- Pd2PtAg6 (C2/m): DFT (r2SCAN) mean Pd Bader volume 16.7 Å^3, mean Pt Bader volume 19.4 Å^3, mean Ag Bader volume 15.8 Å^3
- Ag9Cu (Pmmm, orthorhombic): DFT (r2SCAN) mean Cu Bader volume 13.6 Å^3, mean Ag Bader volume 17.1 Å^3
- BiPt9Sc2 (P4/mmm, tetragonal): DFT (r2SCAN) mean Sc Bader volume 9.1 Å^3, mean Pt Bader volume 18.0 Å^3, mean Bi Bader volume 16.6 Å^3
- C13H14ClN (P21, monoclinic): r2SCAN+rVV10 mean C Bader volume 11.2 Å^3, mean H Bader volume 6.0 Å^3, mean N Bader volume 13.1 Å^3, mean Cl Bader volume 36.7 Å^3
- BiInOSc4 (Cmcm, orthorhombic): DFT (r2SCAN) mean Sc Bader volume 12.8 Å^3, mean In Bader volume 39.9 Å^3, mean Bi Bader volume 40.8 Å^3, mean O Bader volume 12.5 Å^3
- YMg5Cu2 (Immm): DFT (r2SCAN) mean Y Bader volume 19.5 Å^3, mean Mg Bader volume 10.9 Å^3, mean Cu Bader volume 44.4 Å^3
- Pt5Ru (C2/m, monoclinic): DFT (r2SCAN) mean Ru Bader volume 13.2 Å^3, mean Pt Bader volume 15.4 Å^3
- Pd12Au3Sb (P4/mmm): DFT (r2SCAN) mean Pd Bader volume 15.2 Å^3, mean Au Bader volume 17.4 Å^3, mean Sb Bader volume 16.4 Å^3
- Y4RuPt (C2/c): DFT (r2SCAN) mean Y Bader volume 20.2 Å^3, mean Ru Bader volume 32.1 Å^3, mean Pt Bader volume 40.5 Å^3
- Ir3Y5 (P63/mcm, hexagonal): DFT (r2SCAN) mean Y Bader volume 16.8 Å^3, mean Ir Bader volume 34.4 Å^3
- In8La2Zn (P4/mmm, tetragonal): DFT (r2SCAN) mean La Bader volume 23.8 Å^3, mean Zn Bader volume 17.7 Å^3, mean In Bader volume 27.8 Å^3
- F6FeFrNi (Imma, orthorhombic): r2SCAN+U mean Fr Bader volume 40.6 Å^3, mean Ni Bader volume 8.7 Å^3, mean Fe Bader volume 7.2 Å^3, mean F Bader volume 14.1 Å^3
- SbZr8 (I4/mmm, tetragonal): DFT (r2SCAN) mean Zr Bader volume 21.8 Å^3, mean Sb Bader volume 31.0 Å^3
- IrLa3Te2 (Fddd, orthorhombic): r2SCAN+rVV10 mean La Bader volume 23.5 Å^3, mean Ir Bader volume 35.3 Å^3, mean Te Bader volume 42.2 Å^3
- Cs3TiF8 (Cmcm): DFT (r2SCAN) mean Cs Bader volume 36.6 Å^3, mean Ti Bader volume 6.5 Å^3, mean F Bader volume 16.8 Å^3
- Ba2PdRhZn6 (Fm-3m, cubic): DFT (r2SCAN) mean Ba Bader volume 28.1 Å^3, mean Rh Bader volume 23.4 Å^3, mean Pd Bader volume 23.5 Å^3, mean Zn Bader volume 21.4 Å^3
- Fe4Hf5Mn (P4/mmm, tetragonal): DFT (r2SCAN) mean Hf Bader volume 14.3 Å^3, mean Mn Bader volume 17.7 Å^3, mean Fe Bader volume 17.1 Å^3
- As3Sc8SeTe4 (R-3m, rhombohedral): DFT (r2SCAN) mean Sc Bader volume 11.9 Å^3, mean As Bader volume 31.2 Å^3, mean Te Bader volume 37.1 Å^3, mean Se Bader volume 30.2 Å^3
- GaMg2Sr2 (C2/c, monoclinic): DFT (r2SCAN) mean Sr Bader volume 24.5 Å^3, mean Mg Bader volume 25.4 Å^3, mean Ga Bader volume 55.1 Å^3
- Cl3InK2 (Pmmn, orthorhombic): r2SCAN+rVV10 mean K Bader volume 21.3 Å^3, mean In Bader volume 32.1 Å^3, mean Cl Bader volume 35.8 Å^3
- CaPd2Sn (P63/mmc, hexagonal): DFT (r2SCAN) mean Ca Bader volume 13.5 Å^3, mean Pd Bader volume 22.8 Å^3, mean Sn Bader volume 23.9 Å^3
- Na3O3PSe (R3c, rhombohedral): DFT (r2SCAN) mean Na Bader volume 9.0 Å^3, mean P Bader volume 5.1 Å^3, mean O Bader volume 18.0 Å^3, mean Se Bader volume 38.7 Å^3
- Mg2Rh2RuSc5 (P4/mbm, tetragonal): DFT (r2SCAN) mean Sc Bader volume 12.8 Å^3, mean Mg Bader volume 16.1 Å^3, mean Ru Bader volume 35.1 Å^3, mean Rh Bader volume 34.4 Å^3
- InTi6Zn (P4/mmm, tetragonal): DFT (r2SCAN) mean Ti Bader volume 14.7 Å^3, mean Zn Bader volume 21.8 Å^3, mean In Bader volume 26.8 Å^3